{"compound": "monoclinic FeRbSe₂", "space_group": "C2/c, No. 15", "method": "DFT (r2SCAN)", "ρ_calc [g/cc]": 4.17, "formation energy with respect to competing phases [meV per atom]": 55, "cohesive energy (E_coh) [eV atom⁻¹]": 3.51}